Calculated properties

DFT-PBEsol predicts that Ni_Si substitutional defect at the Σ5 (310)/[001] symmetric tilt GB in fluorite CoSi$_{2}$ (solute coverage of 1.12 nm⁻²) (remark: not checked against measurements; a lower structure may exist) has a segregation energy from the same sort of site in bulk CoSi2 (negative if bound) (most stable site) of -1.44 eV.